First-principles data

## Ca5BaLiNaN2 [Amm2]
r2SCAN meta-GGA results
remark: doubtful: it includes the strain energy of another functional's geometry
energy of mixing from NaLiBa6N2 and NaLiCa6N2 in the P-6m2 structure: 16.44 meV/atom

## Ca4Ba2LiNaN2 [Amm2]
PBE+D3(BJ) results
remark: doubtful: it includes the strain energy of another functional's geometry
energy of mixing from NaLiBa6N2 and NaLiCa6N2 in the P-6m2 structure: 17.36 meV/atom